Compound  Space group  Case  Method  Remark  Result
the reaction Ni(iPr-dad)2(g) + 1/2 Si2Cl6(g) + 7/2 H2(g) → NiSi(s) + 4 CH3CCH(g) + 2 C2H4(g) + 3 HCl(g) + 4 NH3(g)  -  iPr-dad: 1,4-diisopropyl-1,4-diazabutadiene  optB88-vdW//rev-vdW-DF2  this method missed its lab check, putting depositions too far uphill  reaction energy (electronic) 9.72 eV; reaction free energy at 200 °C with each gas at 1 bar 2.54 eV; reaction free energy at 300 °C with each gas at 1 bar 1.12 eV; reaction free energy at 400 °C with each gas at 1 bar -0.29 eV
HCOOH adsorbed on Ir(111) precovered with 1.9 (MeCp) per nm²  -  1.61 nm² cell  rev-vdW-DF2  this method missed its lab check on clean surfaces  adsorbate binding energy (negative = attractive) -0.61 eV
W on the Si site at the (114)[1-10] symmetric tilt grain boundary in C11b MoSi$_{2}$  -  one segregated atom for every 0.81 nm² of boundary  PBEsol  not checked against measurements; the fracture surfaces are metastable  solute-induced change in the work of separation per solute atom in the Rice-Wang model, lowest-energy site on either fracture surface (negative = embrittling) 0.59 eV
SiC  P6$_{3}$mc  W substituting for Si at an a-type threading edge dislocation (TED), 4H crystal, dislocation running along [0001], b = 1/3⟨11-20⟩, plane of glide (1-100), energetically preferred core of those found, line coverage of one defect per 10.1 Å  HSE06 on r2SCAN geometries  the same calculation in r2SCAN missed its lab check in Si; may not be converged with the cell's size; a better reconstructed core would probably bind less  defect–dislocation interaction energy at E$_{F}$ = E$_{g}$/2 above the VBM, attraction counted as positive, charge 0 at the core and +1 in bulk 3.94 eV; dislocation binding energy of the defect with charge +1, positive if attractive 3.63 eV; dislocation binding energy of the defect with charge 0, positive if attractive 4.05 eV